Task: estimate the RPBE result for AlGa₂Ni₂ [P-3m1, no. 164] (slab: large) (remark: −1.11 eV and −1.21 eV on other faces).
Answer: RPBE-calculated adsorption energy E_ads for CO -0.38 eV

Task: estimate the r²SCAN result for AlB₄Li₂ [R-3m, no. 166].
Answer: cell volume per atom 10 Å3/atom

Q: What does r²SCAN+rVV10 give for copper(II) tetracyanidoborate [C2/m, no. 12]?
A: The mass density is 1.74 g/cm^3, the energy relative to competing phases is 633 meV/atom and the cohesive energy (E_coh) is 5.82 eV atom⁻¹.

Task: estimate the r²SCAN result for the (100) surface of NiPt7 [P-43m] (remark: on (100), next to Pt).
Answer: r²SCAN barrier height Eb for dissociative chemisorption of gaseous H₂O 0.30 eV, r2SCAN H₂O* dissociation barrier 0.73 eV, TS energy for H₂O bond scission calculated with the r2SCAN meta-GGA 0.3 eV and r2SCAN dissociative adsorption energy of H₂O (adjacent fragments) -0.52 eV

Q: What does PBEsol give for Hf₂LaN₄Nb [R-3m, no. 166]?
A: The heat of formation is -1.6 eV atom⁻¹.

Q: What does r²SCAN give for In3Ga5O12 [Ia-3d]?
A: The mass density is 6.62 g/cm^3, the energy relative to competing phases is 44 meV/atom and the cohesive energy (E_coh) is 4.73 eV atom⁻¹.

Q: What does r²SCAN+rVV10 give for a Ge₂₃Sn₈TcTe₃₂(110) slab [Cm, no. 8]?
A: The surface energy is 0.4 J/m^2.

Task: estimate the r²SCAN result for a neutral oxygen-site vacancy (VO) in LiMo₈O₃₂Zn₇ [C2, no. 5] (O-rich limit).
Answer: formation energy -1.0 eV

Task: estimate the r²SCAN result for Ba₃LaO₁₂Ru₂Ta₂ [Pn-3m, no. 224].
Answer: heat of formation -2.8 eV atom⁻¹

Task: estimate the r²SCAN result for an Al₄C₄Si(001) slab [Pnnm, no. 58].
Answer: surface energy 2.1 J/m^2

Task: estimate the RPBE result for an Al₁₂Ti(0001) slab [R-3, no. 148].
Answer: N adsorption energy (RPBE) -1.08 eV

Q: What does r²SCAN give for CrRh₂Se₄ [C2/m, no. 12]?
A: The bulk modulus is 77 GPa.